Calculated properties

r2SCAN meta-GGA gives AuScY (space group #189) an average Bader volume per Y atom of 17.7 Å³, an average Bader volume per Sc atom of 13.5 Å³ and an average Bader volume per Au atom of 40.4 Å³. r2SCAN meta-GGA gives Nb4Ta5Ti4 (space group #12) an average Bader volume per Ti atom of 12.9 Å³, an average Bader volume per Ta atom of 20.4 Å³ and an average Bader volume per Nb atom of 19.4 Å³. r2SCAN+U predicts that B7Cr3FO13 (space group #219) has an average Bader volume per Cr atom of 12.7 Å³, an average Bader volume per B atom of 1.1 Å³, an average Bader volume per O atom of 11.8 Å³ and an average Bader volume per F atom of 20.9 Å³. r2SCAN+U predicts that Li2CoCr2O6 (space group C2/m) has an average Bader volume per Li atom of 3.0 Å³, an average Bader volume per Co atom of 7.1 Å³, an average Bader volume per Cr atom of 7.1 Å³ and an average Bader volume per O atom of 12.4 Å³.